| crystal | space group | theory | computed bandgap energy [eV] |
|---|---|---|---|
| KCrSe2 | R-3m | PBEsol | 0.9 |